Computed values

We ran HSE06 on a substitutional magnesium impurity at the sodium site (site 1 of 2) in weberite-type Na2Te2O7 (on 1 of 8 sublattice sites) (remark: doubtful: it includes the strain energy of another functional's geometry) and found that its energy of substitution is -1.09 eV.
When a substitutional cadmium impurity at the indium site (next to 4 Ag and 8 Ti) in Ti4AgIn3 [Fmmm] (on 1 of 12 sublattice sites) is calculated with TM (remark: doubtful: it includes the strain energy of another functional's geometry), the energy of substitution is 0.65 eV.
We ran r²SCAN on Pb substituting for Al in A15 Mo3Al [Pm-3n] (1 in 8) and found that its energy of substitution is 2.72 eV.
When a substitutional bismuth impurity at the indium site in Ba4In2O [I41/amd] (on 1 of 8 sublattice sites) is calculated with PBEsol, the energy of substitution is -0.83 eV.
When a substitutional bismuth impurity at the germanium site in BeAg2GeS4 [I-4] (on 1 of 4 sublattice sites) is calculated with PBEsol, the energy of substitution is 1.54 eV.
We ran r²SCAN+rVV10 on a substitutional lanthanum impurity at the barium site (6-fold site) in Ba3Cr2O8 [R-3m] (on 1 of 6 sublattice sites) (remark: doubtful: it includes the strain energy of another functional's geometry) and found that its energy of substitution is -1.51 eV.
We ran r²SCAN+rVV10 on a substitutional tin impurity at the vanadium site (site 2 of 3) in V5Mn6Ga [C2/m] (on 1 of 10 sublattice sites) (remark: doubtful: it includes the strain energy of another functional's geometry) and found that its energy of substitution is 0.21 eV.
We ran HSE06 on a substitutional silver impurity at the rhodium site in NbRh [P4/mmm] (on 1 of 16 sublattice sites) (remark: doubtful) and found that its energy of substitution is 1.66 eV.
When a substitutional hafnium impurity at the tantalum site in Ta2V3Rh [P63/mmc] (on 1 of 12 sublattice sites) is calculated with HSE06, the energy of substitution is 0.00 eV.
When a substitutional zinc impurity at the copper site in ScCu4Sn [F-43m] (on 1 of 16 sublattice sites) is calculated with r²SCAN, the energy of substitution is 0.34 eV.
When a substitutional nickel impurity at the gold site (site 3 of 4) in Au9CuIn2 [P4/mmm] (on 1 of 18 sublattice sites) is calculated with MACE-MPA-0 (machine-learned potential), the energy of substitution is 0.24 eV.
When In substituting for Sn (6-fold site) in SrSn2Te3 [Pmc21] (1 in 8) is calculated with N12 (remark: doubtful: it includes the strain energy of another functional's geometry), the energy of substitution is 0.26 eV.
We ran PBEsol on a substitutional tin impurity at the magnesium site in MgYZn4 [P6/mmm] (on 1 of 6 sublattice sites) and found that its energy of substitution is 0.16 eV.
We ran OFR2 on a substitutional bismuth impurity at the chromium site in cubic Laves phase NbCr2 (on 1 of 16 sublattice sites) and found that its energy of substitution is 1.66 eV.
When a substitutional antimony impurity at the tellurium site (site 1 of 3) in a sheet of Pt4S2Se3Te3 (on 1 of 6 sublattice sites) is calculated with r²SCAN+D3(BJ), the energy of substitution is 0.04 eV.
We ran r²SCAN on a substitutional indium impurity at the gallium site in Y4PdAg2Ga [R-3m] (on 1 of 4 sublattice sites) and found that its energy of substitution is 0.11 eV.
We ran rVV10 on a substitutional germanium impurity at the selenium site (site 1 of 4) in TaSe2 [P-6m2] (on 1 of 24 sublattice sites) and found that its energy of substitution is 2.42 eV.
We ran SevenNet-l3i5 (machine-learned potential) on a substitutional lithium impurity at the germanium site (site 2 of 4) in Sn3Ge4S3Se4 [Cm] (on 1 of 12 sublattice sites) and found that its energy of substitution is -1.65 eV.
We ran PBEsol on a substitutional arsenic impurity at the tellurium site (site 1 of 4) in Cd3STe2 [P1] (on 1 of 8 sublattice sites) and found that its energy of substitution is 1.27 eV.
When O substituting for N (next to 2 Ti and 4 Zr) in HfZr4TiN6 [Pm] (1 in 12) is calculated with PBEsol, the energy of substitution is -1.56 eV.
We ran PBEsol on a substitutional germanium impurity at the bismuth site in Pd5BiSe [P4/mmm] (on 1 of 4 sublattice sites) and found that its energy of substitution is -0.18 eV.
We ran PBEsol on Li substituting for Cu in Ba3Au4Cu2 [C2/m] (1 in 6) and found that its energy of substitution is -0.37 eV.
When Br substituting for S (site 3 of 3) in WMoS3Se [Pmc21] (1 in 12) is calculated with SevenNet-l3i5+D3(BJ) (machine-learned potential), the energy of substitution is 0.65 eV.
When Pt substituting for Zn in ZnGeO3 [Pnma] (1 in 8) is calculated with optB88-vdW (remark: doubtful: it includes the strain energy of another functional's geometry), the energy of substitution is 4.65 eV.
When a substitutional chlorine impurity at the iodine site (next to 2 Mg and 1 Sr) in a sheet of SrMg2I6 (on 1 of 18 sublattice sites) is calculated with PBEsol, the energy of substitution is -0.81 eV.
When a substitutional mercury impurity at the copper site in CuHf2Bi3 [P-4m2] (on 1 of 4 sublattice sites) is calculated with PET-OMAD-S (machine-learned potential), the energy of substitution is -0.31 eV.
When a substitutional gold impurity at the platinum site in Y4PtIn3 [P4/mmm] (on 1 of 4 sublattice sites) is calculated with PET-MAD-S 1.6 (machine-learned potential), the energy of substitution is 0.81 eV.
When H substituting for O (4-fold site) in wolframite-type InVO4 [P2/c] (1 in 32) is calculated with r²SCAN+D3(BJ) (remark: doubtful: it includes the strain energy of another functional's geometry), the energy of substitution is 3.43 eV.
When a substitutional vanadium impurity at the molybdenum site in Cu2MoSe4 [I-42m] (on 1 of 5 sublattice sites) is calculated with r²SCAN+rVV10, the energy of substitution is -0.48 eV.
We ran PBEsol on a substitutional cadmium impurity at the copper site in Li5CuO4 [C2/m] (on 1 of 7 sublattice sites) and found that its energy of substitution is 0.75 eV.
We ran r²SCAN on a substitutional aluminum impurity at the nickel site in Co2NiAg [P4/mmm] (on 1 of 8 sublattice sites) (remark: doubtful) and found that its energy of substitution is -1.04 eV.
We ran HSE06 on a substitutional arsenic impurity at the boron site in c-BN (on 1 of 27 sublattice sites) and found that its energy of substitution is 14.14 eV.